Calculated properties

According to r2SCAN+U, La$_2$ZnNiO$_6$ (R$\bar{3}$, no. 148) has a total magnetic moment per atom of 0.00 μB/atom.